Simulation summary

HgNO3 in P2_1, monoclinic; r²SCAN; heat of formation: -0.34 eV/atom
Ta2PtSe7 in C2/m, monoclinic; vdW-DF3-opt2; heat of formation: -0.63 eV/atom
Ag2HgGeTe2S2 in Pmn2_1, orthorhombic; r²SCAN+rVV10; heat of formation: -0.18 eV/atom
Zr2Ni3Ga5 in Ibam, orthorhombic; r²SCAN; heat of formation: -0.54 eV/atom
DyCu4Al in P-6m2; r²SCAN; heat of formation: -0.27 eV/atom
AuCd-type MoPt; r²SCAN+rVV10; heat of formation: -0.35 eV/atom
MgZn2S3 in Imm2, orthorhombic; HSE; heat of formation: -1.16 eV/atom
NaHoHf2O6 in Imm2, orthorhombic; HSE; heat of formation: -3.34 eV/atom